First-principles data

r²SCAN predicts that CoFe2Ni (110) (space group Pmmm) (6.1 Å thin film) has a density of states within about 0.2 eV of the Fermi energy of 0.975 states/eV per atom, a degree of spin polarisation around EF of -74.38 % and a maximum site-projected spin moment of 2.984 Bohr magnetons.
LDA gives AlBSb2 (11-20) (space group R3m) (6.1 Å thin film) a density of states within about 0.2 eV of the Fermi energy of 0.217 states/eV per atom.
PW91 gives CoFeNi2 (space group Pmmm) a density of states within about 0.2 eV of the Fermi energy of 0.814 states/eV per atom, a ⟨vF⟩ of 3.213 10⁵ m/s, a degree of spin polarisation around EF of -62.34 % and a maximum site-projected spin moment of 2.725 Bohr magnetons.
LDA gives the (100) surface of TiSi (space group Cmmm) (5.4 Å film) a density of states within about 0.2 eV of the Fermi energy of 0.913 states/eV per atom.
PBE predicts that Fe3Ni2 (0001) (space group R-3m) (12.3 Å thin film) has a density of states within about 0.2 eV of the Fermi energy of 1.306 states/eV per atom, a degree of spin polarisation around EF of -74.82 % and a maximum site-projected spin moment of 2.999 Bohr magnetons.
PBEsol gives GePt2Si (100) (space group Pmn2_1) (3.7 Å thin film) a density of states within about 0.2 eV of the Fermi energy of 0.543 states/eV per atom.
PBE predicts that dhcp Al (0001) (space group P6_3/mmc) (4.6 Å thin film) has a density of states within about 0.2 eV of the Fermi energy of 0.598 states/eV per atom.
r2SCAN+SOC predicts that the (110) surface of W6Mo (space group C2/m) (8.7 Å film) has a density of states within about 0.2 eV of the Fermi energy of 0.703 states/eV per atom.
PBEsol predicts that monoclinic OTi (100) (7.9 Å thin film) has a density of states within about 0.2 eV of the Fermi energy of 0.696 states/eV per atom.
PBEsol predicts that CCr2 (10-10) (space group P-3m1) (9.7 Å thin film) (remark: doubtful) has a density of states within about 0.2 eV of the Fermi energy of 0.905 states/eV per atom.
PBE gives a sheet of ZrSeTe (space group P3m1) (1 layer) a density of states within about 0.2 eV of the Fermi energy of 0.248 states/eV per atom.
PBE predicts that GeIrRhZn (110) (space group F-43m) (6.5 Å thin film) has a density of states within about 0.2 eV of the Fermi energy of 0.552 states/eV per atom.
PBE gives the (110) surface of Li2AgCd (space group F-43m) (9.1 Å film) a density of states within about 0.2 eV of the Fermi energy of 0.521 states/eV per atom.
PBEsol predicts that CoCuNi (100) (space group Imm2) (4.9 Å thin film) has a density of states within about 0.2 eV of the Fermi energy of 1.322 states/eV per atom, a degree of spin polarisation around EF of -75.12 % and a maximum site-projected spin moment of 1.866 Bohr magnetons.
LDA predicts that CoAg (space group P-6m2) has a density of states within about 0.2 eV of the Fermi energy of 1.339 states/eV per atom, a ⟨vF⟩ of 2.586 10⁵ m/s, a degree of spin polarisation around EF of -76.32 %, a modulus of rigidity (Hill average) of 56.77 GPa, a Young's modulus (Voigt–Reuss–Hill average) of 153.9 GPa and an elastic stiffness constant C11 of 279.1 GPa.
r²SCAN predicts that PtSi2Ti (010) (space group Pmn2_1) (16.4 Å thin film) has a density of states within about 0.2 eV of the Fermi energy of 0.424 states/eV per atom.